Crystal	Case	Method	Remark	Activation free energy at 25 °C (largest rise from the reactants or any earlier minimum) [kJ mol⁻¹]
aqueous InCl<sub>2</sub>(H<sub>2</sub>O)-OIn(OH)<sub>2</sub>(H<sub>2</sub>O) + HF<sub>2</sub>⁻ reaction (In–O cleavage, In<sub>2</sub>O<sub>3</sub> cluster model)	explicit solvation by 3 extra H2O, etchant conc. 1 M, alternate mechanism to the lowest found, via initial addition of the new ligand to the metal	ωB97M-V/SMD//B3LYP-D4	this method missed its lab check; the metal has fewer neighbors than in many solids, so may react far more easily than its film; the metal may hold too few waters; ωB97M-V's barriers on metals are below measured ones; forms with a further bridge, which can be much lower, were left out	47.7